Simulation summary

SevenNet-l3i5 (machine-learned potential) predicts that Al2Nb3Ti3C4 (P-3m1) has a C44 of 78.63 GPa and an isotropic Poisson ratio (VRH) of 0.288.